{"formula": "W2C", "sg": "P-31m", "case": "dissolved Be, chemical potentials bounded by the elemental phases or spontaneous vacancy formation, competing compounds not considered", "xc": "PBEsol on r2SCAN geometries", "remark": "the same calculation in r2SCAN missed its lab check", "Q (V_W mechanism, equilibrium, W-rich, from the most stable site) [eV]": 4.27, "activation energy for W-vacancy-mediated diffusion at equilibrium under C-rich conditions, referenced to the most stable site [eV]": 4.16}